Calculated properties

| formula | case | method | exfoliation energy in HSE06+MBD-FI [meV/Å²] |
|---|---|---|---|
| t-SnBaF4 | scheme: MBD-FI, parts: layers | HSE06+MBD-FI (on r2SCAN+rVV10's structures) | 17.5 |